Simulation summary

indium gallium zinc oxide (InGaZnO<sub>4</sub>) (No. 10), Al<sub>Ga</sub>-V<sub>Zn</sub> complex, Ga and Zn ordered in rows, charge -2; DFT (r2SCAN) (remark: such values missed their lab check, which had only other elements); Zn 2p E<sub>B</sub>(defective) − E<sub>B</sub>(pristine) in the initial-state picture for an atom 2.5 Å from the defect centre -0.84 eV; Zn 2p E<sub>B</sub>(defective) − E<sub>B</sub>(pristine) in the initial-state picture for an atom 2.8 Å from the defect centre -0.70 eV; Ga 2p E<sub>B</sub>(defective) − E<sub>B</sub>(pristine) in the initial-state picture for an atom 3.5 Å from the defect centre -0.92 eV; Zn 2p E<sub>B</sub>(defective) − E<sub>B</sub>(pristine) in the initial-state picture for an atom 3.6 Å from the defect centre -0.54 eV; Ga 2p binding energy shift from the defect-free crystal in the initial-state approximation, for one atom 4.2 Å from the defect centre (lower value of 2 site types at this distance) -0.91 eV; initial-state chemical shift of the gallium 2p binding energy, referenced to the perfect lattice, for the atom with the higher value of 2 distinct kinds lying 4.2 Å from the centre of the defect -0.45 eV
wurtzite zinc monoxide, Ag<sub>Zn</sub>-V<sub>O</sub> complex, charge +1; DFT (r2SCAN) (remark: such values missed their lab check, which had only other elements); ΔE<sub>B</sub>(Zn 2p) relative to the perfect crystal (initial state, mean of 2 atoms 2.6 Å from the defect centre) 1.63 eV; Zn 2p E<sub>B</sub>(defective) − E<sub>B</sub>(pristine) in the initial-state picture for an atom 2.7 Å from the defect centre 1.52 eV; Zn 2p E<sub>B</sub>(defective) − E<sub>B</sub>(pristine) in the initial-state picture for an atom 3.1 Å from the defect centre 0.31 eV